Computed values

crystal & symmetry & theory & remark & excess enthalpy over a mechanical mixture of P4/mmm Sr$_2$CaSbBr$_3$ and P4/mmm Sr$_2$CaSbCl$_3$ [meV per atom] \\
\hline
Sr$_2$CaSbBr$_2$Cl & No. 123 & DFT-LDA & doubtful: it includes the strain energy of another functional's geometry & 1.217 \\
Sr2CaSbBrCl2 & P4/mmm & PET-OMAD-S (machine-learned potential) & doubtful: the cell and its end members may not have kept one structure & 0.926 \\